Simulation summary

When CsRb2AuO [P4/mmm] is calculated with r2SCAN+rVV10, the magnitude of the Rb quadrupole coupling constant is 66.5 MHz, the frequency of the uppermost Rb NQR line is 33.3 MHz, the main component Vzz of the EFG tensor at O is -1.56 ×10²¹ V/m², the ηQ(O) is 0.00, the magnitude of the O quadrupole coupling constant is 0.966 MHz and the frequency of the uppermost O NQR line is 0.290 MHz.
We ran r2SCAN+rVV10 on CaCl6KTl [#163] and found that its magnitude of the Cl quadrupole coupling constant is 24.3 MHz and its frequency of the uppermost Cl NQR line is 12.4 MHz.
We ran DFT (r2SCAN) on F6MgRb2Zn [#123] and found that its magnitude of the Mg quadrupole coupling constant is 0.629 MHz, its frequency of the uppermost Mg NQR line is 0.189 MHz, its main component Vzz of the EFG tensor at Zn is -0.31 ×10²¹ V/m², its ηQ(Zn) is 0.00, its magnitude of the Zn quadrupole coupling constant is 0.924 MHz and its frequency of the uppermost Zn NQR line is 0.277 MHz.
When HfTi2C3 [Immm] is calculated with DFT (r2SCAN), the magnitude of the Ti quadrupole coupling constant is 4.89 MHz and the frequency of the uppermost Ti NQR line is 1.04 MHz.
When Pt2Cu2Ge [R-3m] is calculated with DFT (r2SCAN), the magnitude of the Ge quadrupole coupling constant is 34.7 MHz and the frequency of the uppermost Ge NQR line is 5.79 MHz.
We ran r2SCAN+rVV10 on CoLa3Te [#176] and found that its magnitude of the Co quadrupole coupling constant is 49.3 MHz, its frequency of the uppermost Co NQR line is 10.6 MHz, its main component Vzz of the EFG tensor at Te is -1.05 ×10²¹ V/m² and its ηQ(Te) is 0.02.
When AlLaSi2 [#164] is calculated with DFT (r2SCAN), the magnitude of the Al quadrupole coupling constant is 0.404 MHz and the frequency of the uppermost Al NQR line is 0.121 MHz.
We ran DFT (r2SCAN) on O9Rb2Si3Th [#176] and found that its magnitude of the Th quadrupole coupling constant is 81.2 MHz, its frequency of the uppermost Th NQR line is 24.4 MHz, its main component Vzz of the EFG tensor at Si is 3.13 ×10²¹ V/m² and its ηQ(Si) is 0.92.
When Ba2PPt6Sb [#12] is calculated with DFT (r2SCAN), the magnitude of the Sb quadrupole coupling constant is 72.8 MHz, the frequency of the uppermost Sb NQR line is 20.4 MHz, the main component Vzz of the EFG tensor at P is 1.58 ×10²¹ V/m² and the ηQ(P) is 0.57.
We ran DFT (r2SCAN) on Bi2ClO4Sm [#123] and found that its magnitude of the O quadrupole coupling constant is 4.42 MHz, its frequency of the uppermost O NQR line is 1.18 MHz, its main component Vzz of the EFG tensor at Cl is -0.015 ×10²¹ V/m², its ηQ(Cl) is 0.00, its magnitude of the Cl quadrupole coupling constant is 0.030 MHz and its frequency of the uppermost Cl NQR line is 0.015 MHz.
We ran DFT (r2SCAN) on EuSnZn [#62] and found that its magnitude of the Zn quadrupole coupling constant is 8.46 MHz, its frequency of the uppermost Zn NQR line is 2.53 MHz, its main component Vzz of the EFG tensor at Sn is -5.18 ×10²¹ V/m² and its ηQ(Sn) is 0.59.
We ran DFT (r2SCAN) on AgLa12Ni6 [#204] and found that its magnitude of the Ni quadrupole coupling constant is 26.0 MHz, its frequency of the uppermost Ni NQR line is 13.5 MHz and its main component Vzz of the EFG tensor at Ag is 0.00 ×10²¹ V/m².
When Cl6CoKSc [#5] is calculated with r2SCAN+U+rVV10, the magnitude of the Co quadrupole coupling constant is 83.4 MHz, the frequency of the uppermost Co NQR line is 17.8 MHz, the main component Vzz of the EFG tensor at Sc is -0.105 ×10²¹ V/m², the ηQ(Sc) is 0.80, the magnitude of the Sc quadrupole coupling constant is 0.560 MHz and the frequency of the uppermost Sc NQR line is 0.112 MHz.
We ran r2SCAN+rVV10 on Cl7CsK2Sn2 [#44] and found that its magnitude of the K quadrupole coupling constant is 2.93 MHz, its frequency of the uppermost K NQR line is 1.59 MHz, its main component Vzz of the EFG tensor at Sn is -12.5 ×10²¹ V/m² and its ηQ(Sn) is 0.46.
We ran DFT (r2SCAN) on BaPd2SbP [I4/mmm] and found that its magnitude of the Sb quadrupole coupling constant is 214 MHz, its frequency of the uppermost Sb NQR line is 64.1 MHz, its main component Vzz of the EFG tensor at P is -5.90 ×10²¹ V/m² and its ηQ(P) is 0.00.
When AsPrS [#62] is calculated with DFT (r2SCAN), the magnitude of the S quadrupole coupling constant is 4.02 MHz and the frequency of the uppermost S NQR line is 2.04 MHz.
When ordered In0.5Ga0.5N [#122] is calculated with DFT (r2SCAN), the magnitude of the Ga quadrupole coupling constant is 5.21 MHz, the frequency of the uppermost Ga NQR line is 2.60 MHz, the main component Vzz of the EFG tensor at N is -0.31 ×10²¹ V/m², the ηQ(N) is 0.65, the magnitude of the N quadrupole coupling constant is 0.154 MHz and the frequency of the uppermost N NQR line is 0.140 MHz.
We ran r2SCAN+rVV10 on BiSb2Te3Y6 [#12] and found that its magnitude of the Sb quadrupole coupling constant is 19.6 MHz and its frequency of the uppermost Sb NQR line is 5.89 MHz.
When CaCuGe3 [#12] is calculated with DFT (r2SCAN), the magnitude of the Cu quadrupole coupling constant is 13.9 MHz and the frequency of the uppermost Cu NQR line is 7.02 MHz.
When BiPSb2Sr6 [#14] is calculated with r2SCAN+rVV10, the magnitude of the Sb quadrupole coupling constant is 84.1 MHz, the frequency of the uppermost Sb NQR line is 23.8 MHz, the main component Vzz of the EFG tensor at P is 1.91 ×10²¹ V/m² and the ηQ(P) is 0.83.
When AlCuZr [#74] is calculated with DFT (r2SCAN), the magnitude of the Cu quadrupole coupling constant is 13.3 MHz, the frequency of the uppermost Cu NQR line is 7.03 MHz, the main component Vzz of the EFG tensor at Al is 1.18 ×10²¹ V/m², the ηQ(Al) is 0.06, the magnitude of the Al quadrupole coupling constant is 4.20 MHz and the frequency of the uppermost Al NQR line is 1.26 MHz.
When CuO6PtSr2 [#14] is calculated with r2SCAN+U, the magnitude of the Cu quadrupole coupling constant is 96.0 MHz and the frequency of the uppermost Cu NQR line is 48.1 MHz.
When AlRuZr [#62] is calculated with DFT (r2SCAN), the magnitude of the Ru quadrupole coupling constant is 101 MHz, the frequency of the uppermost Ru NQR line is 28.8 MHz, the main component Vzz of the EFG tensor at Al is -1.64 ×10²¹ V/m², the ηQ(Al) is 0.68, the magnitude of the Al quadrupole coupling constant is 5.81 MHz and the frequency of the uppermost Al NQR line is 1.62 MHz.
When Mg2InNbO6 [R3] is calculated with DFT (r2SCAN), the magnitude of the Nb quadrupole coupling constant is 32.8 MHz and the frequency of the uppermost Nb NQR line is 5.47 MHz.
When BaSrCuSi3 [Fmmm] is calculated with DFT (r2SCAN), the magnitude of the Sr quadrupole coupling constant is 13.2 MHz, the frequency of the uppermost Sr NQR line is 2.20 MHz, the main component Vzz of the EFG tensor at Cu is 7.00 ×10²¹ V/m², the ηQ(Cu) is 0.09, the magnitude of the Cu quadrupole coupling constant is 37.3 MHz and the frequency of the uppermost Cu NQR line is 18.7 MHz.
When Ge2La5Ru [#55] is calculated with DFT (r2SCAN), the magnitude of the Ge quadrupole coupling constant is 15.9 MHz and the frequency of the uppermost Ge NQR line is 2.64 MHz.
When Au2CuMg2Sc2Zn [#115] is calculated with DFT (r2SCAN), the magnitude of the Mg quadrupole coupling constant is 0.448 MHz, the frequency of the uppermost Mg NQR line is 0.123 MHz, the main component Vzz of the EFG tensor at Cu is 0.15 ×10²¹ V/m², the ηQ(Cu) is 0.00, the magnitude of the Cu quadrupole coupling constant is 0.773 MHz and the frequency of the uppermost Cu NQR line is 0.387 MHz.
We ran DFT (r2SCAN) on BaMg2Ag2Ga2 [R-3m] and found that its magnitude of the Mg quadrupole coupling constant is 2.08 MHz, its frequency of the uppermost Mg NQR line is 0.623 MHz, its main component Vzz of the EFG tensor at Ag is 5.16 ×10²¹ V/m², its ηQ(Ag) is 0.00, its main component Vzz of the EFG tensor at Ga is -1.58 ×10²¹ V/m² and its ηQ(Ga) is 0.00.
When Co4Ga4La3 [#217] is calculated with DFT (r2SCAN), the magnitude of the Co quadrupole coupling constant is 21.5 MHz, the frequency of the uppermost Co NQR line is 4.51 MHz, the main component Vzz of the EFG tensor at Ga is -8.71 ×10²¹ V/m², the ηQ(Ga) is 0.05, the magnitude of the Ga quadrupole coupling constant is 36.0 MHz and the frequency of the uppermost Ga NQR line is 18.0 MHz.
When GdSn4Ti6 [#166] is calculated with DFT (r2SCAN), the magnitude of the Ti quadrupole coupling constant is 18.1 MHz and the frequency of the uppermost Ti NQR line is 3.87 MHz.
We ran DFT (r2SCAN) on RuScZr [#12] and found that its magnitude of the Zr quadrupole coupling constant is 25.5 MHz, its frequency of the uppermost Zr NQR line is 7.10 MHz, its main component Vzz of the EFG tensor at Ru is -15.4 ×10²¹ V/m², its ηQ(Ru) is 0.64, its magnitude of the Ru quadrupole coupling constant is 171 MHz and its frequency of the uppermost Ru NQR line is 48.1 MHz.
We ran r2SCAN+U on CoO6ReSr2 [#148] and found that its magnitude of the Co quadrupole coupling constant is 100 MHz, its frequency of the uppermost Co NQR line is 21.5 MHz, its main component Vzz of the EFG tensor at Re is -21.0 ×10²¹ V/m², its ηQ(Re) is 0.00, its magnitude of the Re quadrupole coupling constant is 984 MHz and its frequency of the uppermost Re NQR line is 295 MHz.